Calculated properties

Q: What does DFT-HSE06 give for GaSiTe (R-3m, rhombohedral)?
A: The theoretical band gap Eg is 1.21 eV.

Q: What does DFT-HSE06 give for Nd4O9Sr3 (Cc, monoclinic) (remark: 4f levels left out)?
A: The theoretical smallest direct gap is 5.40 eV.